Simulation summary

r2SCAN meta-GGA gives ordered Mg7Ga0.5Al0.5 (Amm2, #38) a Fermi-level DOS projected onto Ga 4s orbitals (per eV per Ga atom) of 0.096, a Fermi-level DOS projected onto Ga 4p orbitals (per eV per Ga atom) of 0.44 and a Fermi-level DOS projected onto Al 3p orbitals (per eV per Al atom) of 0.43.
r2SCAN meta-GGA gives ScFe2Ga (Pmma, #51) a ratio of absorption cross-section to particle volume for a small sphere suspended in water at wavelengths of 400 to 700 nm of 16 μm²/μm³ and a ratio of absorption cross-section to particle volume for a small sphere suspended in water at wavelengths of 700 to 1350 nm of 5.1 μm²/μm³.
r2SCAN meta-GGA gives Ba2MgAg3Al4 (P-4m2, #115) an average QTAIM atomic volume of Ba of 27.2 Å³, an average QTAIM atomic volume of Mg of 8.9 Å³, an average QTAIM atomic volume of Ag of 30.9 Å³ and an average QTAIM atomic volume of Al of 22.1 Å³.
r2SCAN meta-GGA predicts that MgZrIrPd (F-43m, #216) has a CIE L* of 70, a colour parameter a* of 7, a CIELAB yellow-blue coordinate b* of 0.00 and a chroma (C*ab) of 7.
r2SCAN+rVV10 predicts that CdSc2Se4 (Fd-3m) has an electron effective mass m* of 0.26 m₀.
r2SCAN + SOC predicts that TiMnRhPt (F-43m, #216) has a spin part of the magnetisation of 1.04 T.
r2SCAN meta-GGA gives Sc3Hg4Cd (R-3m, #166) an Im ε_inter at ħω = 0.5 eV of 100, an Im ε_inter at ħω = 0.75 eV of 48, an Im ε_inter at ħω = 1 eV of 30, an Im ε_inter at ħω = 1.25 eV of 24, an Im ε_inter at ħω = 1.5 eV of 25 and an Im ε_inter at ħω = 2 eV of 19.
r2SCAN + SOC gives K4P21I (Cmcm, #63) a spin-orbit-induced spin splitting in the valence band of 0.00 meV, a valence-band spin-splitting coefficient α of 0.00 eV Å, a conduction-band spin splitting Δc of 0.00 meV and a conduction-band spin-splitting constant α of 0.00 eV Å.
r2SCAN shifted to the HSE06 gap gives PbCd4O5 (I4/m, #87) an ordinary index no at 589 nm (E ⊥ c) of 2.72 and a refractive index along the c axis at 589 nm of 2.82.
r2SCAN meta-GGA gives Y2Ag2Zn15 (R-3m, #166) a ρλ along the worst axis of 19.2 ×10⁻¹⁶ Ω m².
r2SCAN+rVV10 predicts that CsCeSeS (P-6m2, #187) has a spin splitting between the valence band edges of 1.77 eV and a CBM offset between the two spin channels of 0.14 eV.
r2SCAN+rVV10 gives Ca10Bi4O3 (I4/mmm, #139) an Im ε_inter at ħω = 0.5 eV of 31, an Im ε_inter at ħω = 0.75 eV of 13, an Im ε_inter at ħω = 1 eV of 9.3, an Im ε_inter at ħω = 1.25 eV of 4.2, an Im ε_inter at ħω = 1.5 eV of 2.1 and an Im ε_inter at ħω = 2 eV of 0.58.